r²SCAN+U gives Li2NiSiO4 (space group Pc) a field gradient Vzz (Ni) of -5.57 ×10²¹ V/m², a field gradient's asymmetry (Ni) of 0.88, a quadrupole coupling size (Ni) of 21.8 MHz, a highest NQR line (Ni) of 12.2 MHz, a field gradient Vzz (Si) of -0.45 ×10²¹ V/m² and a field gradient's asymmetry (Si) of 0.80.
r2SCAN gives BaHg₂TcF₈ (space group P1̄) an electron mass (at 4° from [1−10]) of 17 m_e and an electron mass (at 20° from c) of 48 m_e.
r2SCAN predicts that Sb₇O₅F₁₁ (space group C2) has an electrons per atom (filled shells, F 2p) of 5.6 and a band centre from the valence band top (filled shells, F 2p) of -3.50 eV.
r2SCAN gives TmRhSn (space group P-62m) a reflectance (450 nm) of 46 %, a reflectance (550 nm) of 46 %, a reflectance (633 nm) of 43 % and a reflectance (650 nm) of 43 %.
r2SCAN gives YCu₂Sb₂ (space group Cmcm) a field gradient Vzz (Y) of -0.70 ×10²¹ V/m² and a field gradient's asymmetry (Y) of 0.58.
r2SCAN gives Y₅IrAg₄ (space group P4/mmm) a volume of 23.0 Å³/atom.
r²SCAN+U predicts that RbPuV2O8 (space group C2/m) has an energy above hull of 48 meV/atom and a density of 4.20 g/cm³.
r2SCAN gives Y6GaSe2S3 (space group C2/m) a mean Bader charge (Y) of 1.72 e, a mean Bader charge (Ga) of -2.20 e, a mean Bader charge (Se) of -1.56 e and a mean Bader charge (S) of -1.66 e.
r2SCAN predicts that VMoPt₄ (space group Pmmm) has a shear modulus of 135 GPa, a Young's modulus of 347 GPa, a Poisson ratio of 0.29, a density of 17.3 g/cm³, a hydrostatic bulk modulus of 269 GPa and a universal anisotropy index of 0.53.
r2SCAN predicts that Zr₂FeCo₂ (space group Immm) has a nearest neighbours (Fe–Co) of 2.36 Å and a nearest neighbours (Zr–Co) of 2.68 Å.
r2SCAN gives TiTa2Nb2B6 (space group Cmmm) a shear modulus of 228 GPa, a Young's modulus of 539 GPa, a Poisson ratio of 0.18, a density of 9.43 g/cm³, a hydrostatic bulk modulus of 281 GPa and a universal anisotropy index of 0.08.
r2SCAN predicts that Zr2Ru3Sb2 (space group R3m) has a hole mass (in the ab plane) of 0.42 m_e and a hole mass (along c) of 0.48 m_e.
r2SCAN gives Y₃CuZn₂ (space group Cmmm) a states at the Fermi level per eV per atom of its element (Y 4d) of 1.07, a states at the Fermi level per eV per atom of its element (Cu 3d) of 0.10 and a states at the Fermi level per eV per atom of its element (Zn 3d) of 0.017.
r²SCAN+U predicts that CsNiRhF₆ (space group P312) has an electron density of states mass of 15 m_e, an effective density of conduction states at 300 K of 1.5e+21 per cm³, a distance to the next conduction band of its spin of 0.01 eV, a distance to the conduction bottom of the other spin of 0.02 eV, a hole density of states mass of 34 m_e and an effective density of valence states at 300 K of 5.1e+21 per cm³.
r²SCAN+rVV10 predicts that FrLuTe₄ (space group P4/nbm) has an energy above hull of 10 meV/atom, a density of 6.86 g/cm³ and a formation energy with spin-orbit coupling of -1.022 eV/atom.
r²SCAN+U predicts that Cu₅Cr₂O₁₀ (space group P1̄) has an energy above hull of 71 meV/atom and a density of 4.80 g/cm³.
r²SCAN+rVV10 predicts that SrLaI₂Br₂ (space group C2/c) has an electrons per atom (filled shells, La 5d) of 2.0, a band centre from the Fermi level (filled shells, La 5d) of -3.96 eV, an electrons per atom (filled shells, La 4f) of 0.2, a band centre from the Fermi level (filled shells, La 4f) of -2.89 eV, an electrons per atom (filled shells, I 5p) of 5.5 and a band centre from the Fermi level (filled shells, I 5p) of -5.09 eV.
r2SCAN predicts that Fe13Co3 (space group P4/mmm) has a states at the Fermi level per eV per atom of its element (Fe 3d) of 0.42 and a states at the Fermi level per eV per atom of its element (Co 3d) of 0.23.
r2SCAN predicts that Sc₂FeRh₅ (space group Pbam) has a states at the Fermi level of 0.72 per eV per atom.
r²SCAN+rVV10 gives Cs₃CePa₃Se₈ (space group R3̄m) a mean Bader charge (Cs) of 0.78 e, a mean Bader charge (Ce) of 1.75 e, a mean Bader charge (Pa) of 1.98 e and a mean Bader charge (Se) of -1.25 e.
r²SCAN+U+rVV10 predicts that Fr₂NaMoCl₆ (space group Fm3̄m) has a magnetic moment of 0.00 μB/atom.
r2SCAN predicts that AgGa₆Al₁₂ (space group R3̄) has an absorption of a small sphere in water (400 to 700 nm) of 3.8 μm²/μm³ and an absorption of a small sphere in water (700 to 1350 nm) of 0.97 μm²/μm³.
r2SCAN predicts that NaCu₃F₇ (space group C2/c) has a shear modulus of 29.8 GPa, a Young's modulus of 78.4 GPa, a Poisson ratio of 0.32, a density of 4.41 g/cm³, a hydrostatic bulk modulus of 66.0 GPa and a universal anisotropy index of 0.89.
r²SCAN+U gives RbKPuF₆ (space group P3̄1c) a mean Bader basin volume (Rb) of 27.7 Å³, a mean Bader basin volume (K) of 20.2 Å³, a mean Bader basin volume (Pu) of 16.7 Å³ and a mean Bader basin volume (F) of 19.2 Å³.